Simulation summary

BiAgSr (P63mc)
functional: mBEEF
remark: doubtful: it relaxed to a cell whose proportions differ from the given one's by over 8%
formation energy per atom: -0.7 eV/atom

Ti2GeN (P63/mmc)
functional: r2SCAN+SOC
formation energy per atom: -1.3 eV/atom